First-principles data

With r²SCAN, we obtain for an O atom (of a hydroxyl; neighbours Ga at 1.88 Å (which has 4 O), Zn at 2.09 Å (4 O), Zn at 2.39 Å (4 O); H at 0.974 Å; 0.97 Å from the defect) at interstitial H (charge +1; as a hydroxyl; nearest metals Zn at 2.6 Å, Ga at 2.6 Å, Zn at 2.7 Å, In at 2.8 Å and In at 3.2 Å) in InGaZnO$_4$ quenched into the amorphous state at 3 K ps⁻¹ (remark: such values missed their lab check; a learned potential made the glass; includes a lasting rearrangement of the glass) a quadrupole coupling C_Q of ¹⁷O of -6.16 MHz and a field-gradient asymmetry η of 0.52.